Simulation summary

[r²SCAN] Al3Sc (Pm-3m), L12 structure, in tension along [100], other stresses relaxed (remark: past the first instability in r2SCAN): length of the most stretched Al–Al bond at 15% tensile strain = 3.084 angstrom, length of the most stretched Al–Al bond at 17.5% tensile strain = 3.119 angstrom, length of the most stretched Al–Al bond at 20% tensile strain = 3.155 angstrom, length of the most stretched Al–Al bond at 22.5% tensile strain = 3.193 angstrom, length of the most stretched Al–Al bond at 25% tensile strain = 3.231 angstrom, length of the most stretched Al–Al bond at 27.5% tensile strain = 3.269 angstrom
[r²SCAN] Σ5 (210)[001] symmetric tilt grain boundary in fcc Al, pulled along its normal at 0 K with the lateral lattice held, 32-site bicrystal 4.0 Å across at its narrowest with boundaries 15 Å apart, 450 eV cutoff, strain counted from the clean bicrystal's length: distance between the Al-Al neighbours that the load stretches most (at 0% strain) = 3.04 Å, largest interstitial hole radius at 0% strain, measured to the nearest atom centre = 2.3 angstrom